First-principles data

r2SCAN meta-GGA predicts that ScRhNiLi intermetallic (F-43m) has a lowest optical phonon frequency at Γ (imaginary shown as negative) of 150.6 1/cm.

MACE-MPA-0 (machine-learned potential) predicts that Mo₃Co intermetallic (Pm-3n) has a mean atomic volume of 14.7 A^3/atom.

r2SCAN meta-GGA gives InGaB₃As₅ (Cm) a hole conductivity effective mass (directional harmonic mean) of 0.262 m_e, an ω_max(Γ) of the simulation cell of 606.5 1/cm and an enthalpy of mixing ΔH_mix from the Imm2 end members InGa₄As₅ and InB₄As₅ of 65.36 meV/atom.

PET-OMat-S (machine-learned potential) gives Y₃HfN₄ (yttrium hafnium nitride) (Cmmm) a G_VRH of 133.7 GPa, an aggregate Young's modulus Y (VRH) of 321.7 GPa, a νH of 0.203, a polycrystalline P-wave velocity of 6.885 km s⁻¹, a polycrystalline transverse sound velocity of 4.205 km s⁻¹ and a Debye temperature from elastic wave velocities of 577.0 K.

r2SCAN meta-GGA gives PdGeF₆ (R-3m) (remark: doubtful: it relaxed to a cell whose proportions differ from the given one's by over 8%) a CBM effective mass of 0.94 m_e.

GGA-PBEsol gives ordered Ta₀.₇₅Nb₀.₂₅Pd₂ (C2/m) a mean atomic volume of 15.3 A^3/atom.

GGA-PBEsol predicts that ordered Zn₀.₂₅Cd₀.₇₅S (P-43m) has a mean atomic volume of 23.2 A^3/atom.

BLYP predicts that Al₄BSb₅ (Imm2) has a mean atomic volume of 29.5 A^3/atom.

r2SCAN meta-GGA gives Y₂SiTe (P4/mmm) a lowest optical phonon frequency at Γ (imaginary shown as negative) of 69.17 1/cm.

HSE06 hybrid DFT predicts that Li₃TaSe₂Te₂ (Cmm2) has a theoretical energy band gap of 2.80 eV.

BEEF-vdW gives ordered In₀.₅Ga₀.₅Te (I4/mcm) (-1% uniaxial strain along [100]) (remark: without LO-TO splitting) a maximum zone-center phonon frequency (no LO-TO splitting) of 214 1/cm.

DFT-LDA predicts that BaSrHfNbO₆ (F-43m) has a theoretical energy band gap of 0.00 eV.